Task: estimate the HSE12s result for an isolated sheet of Ge₂Bi₂S₅.
Answer: computed direct band gap 1.146 eV